Simulation summary

GGA-PBEsol gives the (11-20) facet of ordered AlP₀.₅Sb₀.₅ (space group R3m) (8.3 Å film) an electron affinity (EA) of 4.24 eV.
GGA-PBE predicts that the (11-20) facet of ordered Ga₀.₅Al₀.₅N (space group P3m1) (6.3 Å film) has an electron affinity (EA) of 3.67 eV.
HSEsol gives the (10-11) surface of As3P (space group R-3m) (5.4 Å film) an electron affinity (EA) of 3.91 eV.
SCAN gives the (010) facet of ordered In₀.₇₅Ga₀.₂₅N (space group Cm) (3.4 Å film) an electron affinity (EA) of 4.17 eV.
r²SCAN gives the (100) facet of LaSi₂TaO₈ (space group I-4m2) (10.3 Å film) an electron affinity (EA) of 3.75 eV.
GGA-PBE predicts that the (010) facet of ordered In₀.₅Ga₀.₂₅Al₀.₂₅As (space group Cm) (8.4 Å film) has an electron affinity (EA) of 3.96 eV.
GGA-PBE gives the (110) surface of MgZnHF3 (space group Cmcm) (4.5 Å film) an electron affinity (EA) of 1.58 eV.
MS2 predicts that the (110) facet of chalcopyrite copper indium selenide (8.2 Å film) has an electron affinity (EA) of 4.26 eV. Measurements on CuInSe2 (chalcopyrite, I-42d) find an electron affinity of 4.58 eV (300 K).
r2SCAN+D3(BJ) gives a sheet of Mo2S3Se (space group Pm) (1 layer) (remark: doubtful) an electron affinity (EA) of 4.47 eV.
GGA-PBEsol predicts that the (11-20) facet of Cd₂AsBr (space group P3m1) (4.4 Å film) has an electron affinity (EA) of 3.69 eV.
GGA-PBE predicts that the (001) surface of CdSnO3 (space group Pnma) (11.1 Å film) has an electron affinity (EA) of 5.94 eV.
PBEsol+D3 predicts that the (11-20) facet of rhombohedral lanthanum gallium oxide (space group R-3c) (8.3 Å film) has an electron affinity (EA) of 3.47 eV.
HSE06@PBE predicts that a sheet of InGaSe2 (space group P63mc) (4 layers) (remark: doubtful) has an electron affinity (EA) of 4.16 eV.
PBE+D3(BJ) predicts that As on the Se site (site 5 of 5) in a sheet of Ga₆Se₅S (1 in 15) (remark: doubtful) has an electron affinity (EA) of 5.19 eV.
LDA gives an ultrathin sheet of ordered Hf₀.₅Zr₀.₅S₂ (space group C2/m) (1 layer) an electron affinity (EA) of 5.60 eV.
LDA predicts that a (10-10)-oriented slab of gallium monoarsenide (GaAs) (about 10 Å thick, with N for the outermost As) has an electron affinity (EA) of 4.87 eV.